gas-phase dissociative electron attachment e⁻ + SnMe2F → SnMeF + CH3⁻ by PBE0-D3(BJ)//ωB97X-D3(BJ) (remark: not checked against measurements) -> thermochemical threshold energy at 0 K 1.42 eV
gas-phase dissociative electron attachment e⁻ + AsH2Et → AsH2 + C2H5⁻ by CCSD(T)//ωB97X-D3(BJ) (remark: not checked against measurements) -> thermochemical threshold energy at 0 K 2.77 eV